Simulation summary

According to CCSD(T)//ωB97X-D3(BJ), ion-pair production in the gas phase (e + CuCl(OH2) → H2O⁺ + CuCl⁻ + e) (remark: not checked against measurements) has a thermodynamic threshold (T = 0 K) of 12.51 eV.